Calculated properties

a-Ga-Zn-O (cation ratio Ga:Zn = 1:2), Zn atom (bonded to 5 O; to 4 O without the defect; 2.71 Å from the defect) at interstitial H (charge +1; as a hydroxyl; nearest metals Ga at 2.4 Å, Zn at 2.5 Å, Zn at 2.5 Å, Zn at 2.7 Å and Zn at 2.7 Å)
functional: r²SCAN
remark: not checked against measurements; a learned potential made the glass; includes a lasting rearrangement of the glass; without the cell's charged background, about 0.2 eV higher per unit of positive charge; with the core hole its sign may differ
initial-state Zn 1s binding-energy shift (relative to its element's mean in the defect-free film): 0.32 eV
initial-state Zn 1s binding-energy shift (relative to the same atom without the defect): -0.11 eV

vacant Ge site near the boundary between GeO2 and a Ge(001) substrate, 8.4 Å from interface 2 into the Ge, bonded to 4 Ge atoms
functional: TASK
remark: one site in one model; not converged with the cell's size; the same calculation in HSE06 missed its lab check
transition level above valence band of Ge (-1/-2): 0.18 eV
transition level above valence band of Ge (-2/-3): 0.59 eV

MgZn3Se4 in P-43m, Al on Zn's site, an ordered alloy
functional: DD-RSH-CAM
distance from the Al atom to its nearest neighbour, Se (charge +1): 2.39 Å
displacement of the Al atom from the lattice site (charge +1): 0.00 Å

gaseous As(OH)(OiPr)2, name: hydroxydiisopropoxyarsine
functional: binary-encounter-Bethe (BEB) theory on Hartree-Fock orbitals with an ωB97M-V threshold
remark: not checked against measurements
total electron-impact ionization cross section at 10 eV: 0.0398 Å²
total electron-impact ionization cross section at 12 eV: 0.304 Å²
total electron-impact ionization cross section at 15 eV: 1.61 Å²
total electron-impact ionization cross section at 20 eV: 6.15 Å²
total electron-impact ionization cross section at 30 eV: 13.7 Å²
total electron-impact ionization cross section at 50 eV: 20.6 Å²